Compound; Case; Functional; Remark; XPS chemical shift of Ti 2p3/2 from the substrate component [eV]; Final-state relaxation term in BE(Ti 2p3/2) − BE(substrate Ti 2p3/2) [eV]
bare TiO2 anatase (101) surface; "surface Ti atom (bonded to 5 O, and to N of the adsorbate; 0.6 Å below the adsorbate-free surface's top heavy atom; one of 3 alike) beside the adsorbed product of the step Ta(NMe2)5 → Ta(NMe2)4* + NMe2*, areal coverage of 0.86 per square nanometer"; r²SCAN ΔSCF on r²SCAN+rVV10 geometries; "its lab check passed, but had no case like this; the product may have lower forms; less sure, as electrons probably drifted into a level that the hole pulls down; less sure for a transition metal in a compound"; -0.35; -0.22